Calculated properties

[DFT (r2SCAN)] cubic GaSb, Be_Ga center, charge -1, atom: Ga with 4 Sb at 2.65 to 2.67 Å, 4.3 Å from the defect: Bader charge of Ga (ground state) = 0.31 e, change in the Bader charge of Ga (from the perfect crystal) = 0.00 e
[DFT (r2SCAN)] Ga_i in amorphous W39Si23N38, initially placed in the largest voids and relaxed, averaged over sites (remark: a learned potential made the glass): Bader charge of Ga (at rest) = 0.77 e, Bader volume of Ga (at rest) = 13.6 Å³, magnetic moment of Ga (at rest) = 0 μB, distance from Ga to its nearest atom (at rest) = 1.98 Å
[DFT (r2SCAN)] beta-Ga2O3 (space group C2/m), Zr_Ga–Al_Ga center, charge state +1, at the Ga site coordinated by 6 O at 1.94–2.07 Å: Bader charge of Ga (one atom 4.3 Å from the defect's centre) = 1.92 e, Bader charge of Ga (one atom 4.5 Å from the defect's centre) = 2.00 e, Bader charge of Ga (one atom 4.7 Å from the defect's centre) = 2.00 e
[DFT (r2SCAN)] hexagonal NbN (space group P-6m2), Ga_N center: Bader charge of Ga = -0.70 e, magnetic moment of Ga = 0 μB, relaxation volume = 12.6 Å³, shortest Ga-Nb distance = 2.36 Å, shortest Ga-N distance = 2.93 Å
[DFT (r2SCAN)] diamond-cubic Ge (space group Fd-3m), Ga on Ge's site next to N on Ge's site, at the measured lattice, charge 0, atom: Ga with 1 N at 2.18 Å and 3 Ge at 2.48 to 2.49 Å, part of the defect: Bader charge of Ga (ground state) = 0.61 e
[DFT (r2SCAN)] trigonal Nb2N (space group P-31m), Ga_Nb center: Bader charge of Ga = 0.10 e, magnetic moment of Ga = 0 μB, relaxation volume = -0.3 Å³, shortest Ga-N distance = 2.27 Å, shortest Ga-Nb distance = 2.86 Å
[r²SCAN on r²SCAN+rVV10 geometries] amorphous InGaZnO4 with 6.9 OH groups/nm², surface Ga atom (bonded to 4 O; 1.7 Å below the adsorbate-free surface's top heavy atom) beside the adsorbed product of the step O-In(acac)2* + H2O → O-In(OH)(acac)* + Hacac (earlier: In(acac)3 binds at O-H and loses acac as Hacac), θ = 0.86 nm⁻² (remark: one small patch, and a learned potential made the glass; the surface is metastable, as it has a lower form; the product may have lower forms): Bader charge of Ga (ground state) = 1.89 e, Bader charge of Ga (with the core hole, counting its charge) = 2.28 e
[DFT (r2SCAN)] zinc-blende GaAs, V_As–Mg_Ga center, charge state 0: Bader charge of Ga (one atom 2.5 Å from the defect's centre) = 0.12 e, Bader charge of Ga (mean over 2 atoms 3.1 Å from the defect's centre) = 0.52 e, Bader charge of As (mean over 3 atoms 3.2 Å from the defect's centre) = -0.90 e, Bader charge of As (mean over 2 atoms 4.0 Å from the defect's centre) = -0.66 e, Bader charge of As (mean over 2 atoms 4.1 Å from the defect's centre) = -0.66 e, Bader charge of Ga (mean over 2 atoms 4.2 Å from the defect's centre) = 0.66 e